Simulation summary

In experiments on unstrained HfB2 (C32, P6/mmm), a = 3.14, c = 3.47 Å. In experiments on unstrained HfB2 (hexagonal, P6/mmm), the density is 11.2 g/cm³ (theoretical density).
Task: estimate the DFT (r2SCAN) result for AlB2-type HfB2 (P6/mmm) (+1% uniaxial strain along [1-100]).
Answer: a-axis lattice constant 3.156 Å, cell parameter along the c axis 3.470 Å, mass per unit volume 11.16 g cm⁻³, mean nearest-neighbor separation 2.045 Å, d_min(B–first shell) 1.812 Å and distance from B to its farthest first-shell neighbor 1.829 Å

Q: What does DFT (LDA) give for cubic TiCoBi (F-43m)?
A: The average electron effective mass is 2.02 mₑ.